derived from a search for surface states (r2SCAN) gives AgScSe2 (P-3m1) a surface-to-bulk band gap ratio (semilocal DFT) of 100 %.
derived from a search for surface states (r2SCAN+rVV10) predicts that CdZn4Se5 (I-4m2) (remark: may differ on a face or cut of like energy) has a surface-to-bulk band gap ratio (semilocal DFT) of 100 %.
derived from a search for surface states (r2SCAN+rVV10) gives Zn5In2Te8 (I-4m2) (remark: may differ on a face or cut of like energy) a surface-to-bulk band gap ratio (semilocal DFT) of 100 %.
derived from a search for surface states (r2SCAN) gives SrLa2O4 (Fd-3m) a surface-to-bulk band gap ratio (semilocal DFT) of 76 %.
derived from a search for surface states (r2SCAN) gives triclinic Ga4Ba3O9 (P-1) a surface-to-bulk band gap ratio (semilocal DFT) of 94 %.
derived from a search for surface states (r2SCAN) predicts that La2GaN3 (C2/c) (remark: may differ on a face or cut of like energy) has a surface-to-bulk band gap ratio (semilocal DFT) of 48 %.
derived from a search for surface states (r2SCAN) predicts that orthorhombic SnMg2GeN4 (Pmn2_1) has a surface-to-bulk band gap ratio (semilocal DFT) of 92 %.
derived from a search for surface states (r2SCAN+rVV10) gives orthorhombic InBiSe (Pnma) (remark: may differ on a face or cut of like energy) a surface-to-bulk band gap ratio (semilocal DFT) of 95 %.